Computed values

| crystal | space group | theory | remark | energy of formation [eV/atom] | experiment |
|---|---|---|---|---|---|
| Nb3VO8 | P2/m | GGA-PBEsol | doubtful: it includes the strain energy of another functional's geometry | -2.58 | - |
| millerite (NiS) | R3m | MACE-MPA-0 (machine-learned potential) | - | -0.36 | formation enthalpy = -84.9 kJ/mol (millerite, 298 K) |
| PbTiBa$_{2}$O$_{6}$ | P4/mmm | GGA-PBEsol | - | -2.48 | - |
| Hg4S2SeTe | P3m1 | PET-OMat-S (machine-learned potential) | - | -0.12 | - |
| Pt$_{7}$Hf$_{4}$Ge$_{6}$ | Im-3m | GGA-PBE | - | -0.63 | - |
| ordered Ta$_{0.5}$Nb$_{0.5}$Al$_{3}$ | C2/m | rSCAN | doubtful: it includes the strain energy of another functional's geometry | -0.44 | - |
| MoZrN$_{2}$ | P-3m1 | GGA-PBEsol | - | -1.05 | - |
| LaLu2TiO6 | P3m1 | MACE-MPA-0 (machine-learned potential) | - | -3.41 | - |
| Co2PGe | P-6m2 | GGA-PBEsol | - | -0.44 | - |
| PtMoSe$_{4}$ | P2/m | rVV10 | - | -0.23 | - |
| MgCdCo4O8 | F-43m | GGA-PBE | - | -1.30 | - |
| Ga$_{2}$InP$_{3}$ | P3m1 | PET-OMAD-S+D3(BJ) (machine-learned potential) | - | -0.27 | - |
| NbZrO$_{2}$ | P-6 | GGA-PBE | - | -2.12 | - |
| Al$_{6}$N$_{5}$P | P3m1 | PBE+D4 | doubtful: it includes the strain energy of another functional's geometry | -1.23 | - |
| ordered Hf$_{0.25}$Zr$_{0.25}$Ti$_{0.5}$O$_{2}$ | Pmm2 | LDA | doubtful: it includes the strain energy of another functional's geometry | -3.66 | - |
| VTa$_{5}$N$_{6}$ | P-62m | r²SCAN | - | -1.34 | - |